Crystal	Symmetry	Theory	Result	measured
Al2MgTe2S2	#5	r²SCAN+rVV10	crystallographic density Dx 3.51 g/cm³; ΔE vs. competing phases 47 meV per atom; cohesive energy 3.93 eV atom⁻¹	-
palladium hydride	#216	r2SCAN	crystallographic density Dx 9.59 g/cm³; ΔE vs. competing phases -31 meV per atom; cohesive energy 3.33 eV atom⁻¹; electronic density of states at the Fermi level N(EF) 0.22 per eV per atom	PdH (Fm-3m): cohesive energy = 3.29 eV per atom
Ni5Co6Te2	#99	r2SCAN	crystallographic density Dx 8.79 g/cm³; cohesive energy 4.33 eV atom⁻¹; electronic density of states at the Fermi level N(EF) 0.59 per eV per atom	-
Mg3Pt4Ag2Ga2Bi	I4/mmm	r2SCAN	crystallographic density Dx 11.38 g/cm³; cohesive energy 4.00 eV atom⁻¹; electronic density of states at the Fermi level N(EF) 0.345 per eV per atom	-
La3Cu3Sb4	I-43d	r2SCAN	crystallographic density Dx 7.52 g/cm³; ΔE vs. competing phases -5 meV per atom; cohesive energy 4.32 eV atom⁻¹	-
In2PbS4	#62	r²SCAN+rVV10	crystallographic density Dx 6.04 g/cm³; ΔE vs. competing phases -7 meV per atom; cohesive energy 3.73 eV atom⁻¹	In2PbS4 (monoclinic): density = 5.23 g/cm³ (calculated from X-ray cell)
Sc2BiYS6	#146	r2SCAN	crystallographic density Dx 4.10 g/cm³; ΔE vs. competing phases 46 meV per atom; cohesive energy 4.99 eV atom⁻¹	-
titanyl nitrate	#24	r²SCAN+U+rVV10	crystallographic density Dx 2.50 g/cm³; ΔE vs. competing phases 92 meV per atom	-
V4In3NiO16	#12	r²SCAN+U	crystallographic density Dx 4.63 g/cm³; ΔE vs. competing phases 37 meV per atom	-
Pd3YBa2	#115	r2SCAN	crystallographic density Dx 6.61 g/cm³; ΔE vs. competing phases 88 meV per atom; cohesive energy 4.03 eV atom⁻¹; electronic density of states at the Fermi level N(EF) 0.50 per eV per atom	-
TaSc3C2	#166	r2SCAN	crystallographic density Dx 5.77 g/cm³; ΔE vs. competing phases 54 meV per atom; cohesive energy 6.44 eV atom⁻¹; electronic density of states at the Fermi level N(EF) 0.66 per eV per atom	-
Mn10AlSi9N20	I-4	r2SCAN	crystallographic density Dx 4.35 g/cm³; ΔE vs. competing phases 22 meV per atom; cohesive energy 5.37 eV atom⁻¹; electronic density of states at the Fermi level N(EF) 0.23 per eV per atom	-